transition-state theory on optB88-vdW//r²SCAN+rVV10 (no better than guessing on published processes) predicts that the initial uptake of MoCl5 after the inhibitor 1,2,4-triazole (100 Pa; a full layer wherever it stays) on bare W(110) versus amorphous Si₃N₄ with surface densities of 4.3 nm⁻² NH₂ and 4.3 nm⁻² NH (precursor at 10 Pa) (remark: r2SCAN+rVV10 missed its lab check on sticking probabilities; first steps on ideal surfaces, not a film's selectivity; one patch of a glass that a learned potential made; the slab has a lower form; this approach missed its lab check on selectivity; uptake on Si3N4 may be too high; uptake on W(110) may be too high) has a log10 of the uptake rate ratio of W(110) to Si₃N₄ at 250 °C of 0.0.